Relaxed structures from a DFT study of a free-standing (010) film of 6 cation layers cut from polar orthorhombic (Pca21) HfO2; polar axis c, with 2 × (O replaced by NH) on each face per 26 Å² cell

They can include metastable forms, forms that only their symmetry keeps from distorting, and reference structures, such as a clean host or a free molecule. Many lattices were held, and may come from another functional. Learned potentials proposed many of the starting structures, and made any amorphous part.

A film (4 H, 12 Hf, 4 N and 20 O atoms), relaxed in r2SCAN+rVV10:
40
Lattice="5.0381 0 0 0 5.2247 0 0 0 30.6" pbc="T T F"
H 4.552 4.183 6.982
H 0.648 3.115 7.38
N 5.013 3.77 7.794
O 2.347 1.272 8.077
Hf 3.581 2.441 9.247
Hf 1.239 5.22 9.15
N 2.468 3.927 10.021
O 4.864 1.053 10.132
O 4.938 3.613 10.382
O 2.405 1.27 10.679
Hf 3.726 4.989 11.509
Hf 1.276 2.771 11.593
O 0.542 4.579 12.517
O 3.016 3.333 12.565
O 0.464 1.895 13.211
O 3.042 0.684 13.26
Hf 1.221 0.155 14.229
Hf 3.724 2.41 14.25
O 4.994 3.832 15.181
O 2.47 3.974 15.195
O 4.997 1.232 15.603
O 2.473 1.359 15.623
Hf 1.217 2.778 16.57
Hf 3.744 5.03 16.553
O 3.108 3.26 17.502
O 0.584 4.565 17.491
O 3.078 0.656 18.303
O 0.574 1.949 18.316
Hf 1.222 0.158 19.233
Hf 3.68 2.404 19.252
O 4.955 3.908 20.046
N 2.43 3.884 20.187
O 4.979 1.208 20.698
O 2.458 1.327 20.79
Hf 1.145 2.863 21.407
Hf 3.679 4.903 21.42
O 4.801 3.711 22.566
N 2.305 4.061 22.968
H 1.519 4.435 23.486
H 2.977 3.669 23.618

A film (4 H, 12 Hf, 4 N and 20 O atoms), relaxed in r2SCAN+rVV10:
40
Lattice="5.0381 0 0 0 5.2247 0 0 0 30.8" pbc="T T F"
H 2.03 3.635 7.008
H 3.166 4.699 7.41
N 2.49 4.045 7.822
O 4.866 1.322 8.108
Hf 3.756 2.596 9.185
Hf 1.063 0.152 9.276
N 4.983 3.895 10.05
O 2.357 1.525 10.182
O 2.419 4.192 10.404
O 4.929 1.329 10.706
Hf 1.202 2.834 11.542
Hf 3.784 5.057 11.614
O 3.049 3.258 12.554
O 0.485 4.493 12.593
O 2.976 0.713 13.231
O 0.51 1.918 13.286
Hf 1.203 0.196 14.273
Hf 3.739 2.452 14.258
O 4.991 3.845 15.246
O 2.467 4.007 15.213
O 2.47 1.391 15.61
O 4.994 1.229 15.655
Hf 1.217 2.777 16.627
Hf 3.723 5.037 16.569
O 3.023 3.34 17.589
O 0.448 4.532 17.618
O 2.999 0.796 18.218
O 0.528 2.021 18.36
Hf 1.347 0.147 19.199
Hf 3.681 2.393 19.351
O 2.464 3.934 20.106
O 4.851 0.817 20.367
N 2.402 1.275 20.871
O 4.787 3.417 20.942
Hf 3.569 4.97 21.609
Hf 0.868 2.062 21.87
O 4.837 0.756 22.919
N 2.098 3.681 22.975
H 1.429 4.356 23.367
H 2.593 3.317 23.792

A film (4 H, 12 Hf, 4 N and 20 O atoms), relaxed in r2SCAN+rVV10:
40
Lattice="5.0381 0 0 0 5.2247 0 0 0 30.4" pbc="T T F"
H 2.988 1.069 7
H 1.529 1.834 7.131
N 2.314 1.46 7.649
O 4.811 1.115 8.052
Hf 1.153 0.265 9.211
Hf 3.687 2.305 9.197
O 2.466 3.954 9.826
O 4.986 3.836 9.919
N 2.438 1.286 10.431
O 4.962 1.311 10.572
Hf 1.23 2.785 11.384
Hf 3.688 5.031 11.365
O 3.091 3.281 12.31
O 0.588 4.579 12.296
O 3.119 0.66 13.119
O 0.594 1.97 13.129
Hf 1.222 0.181 14.046
Hf 3.747 2.433 14.064
O 5.001 3.869 14.994
O 2.475 3.978 14.984
O 4.999 1.252 15.441
O 2.476 1.361 15.43
Hf 1.23 2.789 16.373
Hf 3.741 5.041 16.365
O 3.137 3.253 17.272
O 0.568 4.56 17.335
O 3.075 0.674 18.108
O 0.597 1.966 18.129
Hf 3.728 2.404 19.036
Hf 1.207 0.164 19.061
N 2.462 3.878 19.881
O 4.973 3.901 20
O 4.988 1.209 20.519
O 2.484 1.334 20.589
Hf 1.241 2.871 21.222
Hf 3.597 4.899 21.233
O 2.253 4.083 22.451
N 4.797 3.617 22.709
H 4.014 3.2 23.198
H 0.382 4.021 23.4

A film (4 H, 12 Hf, 4 N and 20 O atoms), relaxed in r2SCAN+rVV10:
40
Lattice="5.0381 0 0 0 5.2247 0 0 0 30.4" pbc="T T F"
H 3.075 1.024 6.992
H 1.614 1.787 7.115
N 2.397 1.414 7.637
O 4.894 1.079 8.04
Hf 1.233 0.225 9.199
Hf 3.767 2.265 9.186
O 2.545 3.913 9.813
O 0.028 3.796 9.908
N 2.518 1.245 10.42
O 0.004 1.271 10.56
Hf 1.309 2.745 11.372
Hf 3.768 4.99 11.353
O 3.171 3.239 12.295
O 0.668 4.538 12.286
O 3.196 0.617 13.108
O 0.676 1.927 13.117
Hf 1.302 0.139 14.038
Hf 3.824 2.391 14.05
O 0.036 3.827 14.978
O 2.557 3.933 14.975
O 0.036 1.215 15.423
O 2.557 1.321 15.425
Hf 1.302 2.751 16.363
Hf 3.824 5.003 16.35
O 3.197 3.229 17.292
O 0.676 4.54 17.284
O 3.171 0.626 18.105
O 0.668 1.925 18.115
Hf 1.309 0.132 19.029
Hf 3.768 2.377 19.048
O 0.003 3.882 19.84
N 2.518 3.856 19.981
O 0.027 1.183 20.492
O 2.545 1.3 20.588
Hf 1.233 2.836 21.201
Hf 3.767 4.876 21.215
O 4.896 3.693 22.361
N 2.399 4.021 22.763
H 1.616 4.394 23.287
H 3.077 3.631 23.408

A film (4 H, 12 Hf, 4 N and 20 O atoms), relaxed in r2SCAN+rVV10:
40
Lattice="5.0381 0 0 0 5.2247 0 0 0 30.4" pbc="T T F"
H 0.566 1.579 6.991
H 4.14 0.819 7.099
N 4.919 1.191 7.629
O 2.38 1.492 8.031
Hf 1.241 0.321 9.179
Hf 3.746 2.361 9.192
O 0.019 3.899 9.805
O 2.539 4.013 9.902
N 5.029 1.341 10.413
O 2.513 1.315 10.553
Hf 1.24 2.821 11.346
Hf 3.82 5.066 11.365
O 3.178 3.273 12.279
O 0.642 4.571 12.289
O 3.185 0.659 13.11
O 0.667 1.969 13.102
Hf 1.295 0.195 14.044
Hf 3.812 2.447 14.031
O 0.028 3.877 14.969
O 2.545 3.984 14.972
O 0.028 1.265 15.419
O 2.545 1.372 15.416
Hf 1.295 2.808 16.345
Hf 3.811 5.06 16.357
O 3.184 3.271 17.278
O 0.666 4.581 17.287
O 3.177 0.661 18.109
O 0.641 1.959 18.099
Hf 1.239 0.208 19.043
Hf 3.818 2.454 19.023
O 2.513 3.928 19.835
N 5.028 3.953 19.976
O 2.536 1.404 20.487
O 0.016 1.285 20.582
Hf 1.237 2.934 21.21
Hf 3.741 4.974 21.196
O 2.357 4.13 22.354
N 4.899 3.772 22.757
H 4.112 3.397 23.274
H 0.531 4.164 23.409
